First-principles data

Formula & Symmetry & System & Theory & S nearest-neighbour distance at the dislocation core [Å] & Löwdin Q(S), core site [e] & Lowest-energy site to core center distance [Å] & Excess Voronoi volume of the lowest-energy site, evaluated in the undecorated dislocation core [%] \\
\hline
niobium metal (Nb) & Im-3m, No. 229 & sulfur interstitial at a screw dislocation with Burgers vector b = 1/2⟨111⟩, Burgers vector b = 1/2⟨111⟩, ξ = ⟨111⟩, linear defect density of 1 per 8.5 Å & GGA-PBEsol & 2.33 & 0.16 & 1.3 & 2.1 \\